DFT results

Compound	Symmetry	System	Theory	Mean atomic volume [Å³/atom]
rhombohedral ordered Hf0.2Ti0.8N	R-3m, no. 166	biaxially strained by +2% in the (0001) plane	PBEsol	10.0
tetragonal WNiGe	P4/nmm, no. 129	-	PBE	13.8